TaS2, Bi substituting for S in a sheet, 1 in 24 by optPBE-vdW (remark: doubtful: it includes the strain energy of another functional's geometry) → substitution energy 2.3 eV
Cd3Mg3Se5Te (Cm) by AM05 (remark: doubtful: it includes the strain energy of another functional's geometry) → enthalpy of formation -0.8 eV/atom